| Formula | Symmetry | System | Functional | Result |
|---|---|---|---|---|
| TiPdSi2 | Pmc2_1, No. 26 | ε_biax = -1% in the (100) plane | DFT (PBEsol) | density of states within about 0.2 eV of the Fermi level 0.441 states/eV per atom; energy relative to the unstrained cell 1.744 meV/atom; mean in-plane stress, positive in tension -1.732 GPa |
| InAu7O4 | C2/m, No. 12 | - | DFT (PBE) | mean electron mass 0.74 m_e |